DFT results

HSE06 with spin-orbit coupling where it matters, at 300 K predicts that Cd1 O4 Rb2 Sn1 (space group I$\bar{4}$) has a hole density-of-states effective mass (HSE06) of 2.40 m_0.